First-principles data

Within rev-vdW-DF2//r2SCAN+rVV10, a neutral P atom on N's site in H-covered AlN(0001) (H on three top atoms in four, 1.00 nm² cell) (remark: r2SCAN+rVV10 missed its lab check; includes a rearrangement of the surface) is found to have a segregation energy from the sixth atomic layer to the second atomic layer (negative if favourable) of -1.99 eV. A neutral In atom on Al's site in H-covered AlN(000-1) surface (H adatoms at 0.75 per surface atom, 1.00 nm² cell) was studied in rev-vdW-DF2//r2SCAN+rVV10 (remark: r2SCAN+rVV10 missed its lab check), where its segregation energy from the sixth atomic layer to the second atomic layer, negative if favourable equals -0.20 eV and its E(layer 4) − E(layer 6) equals -0.13 eV.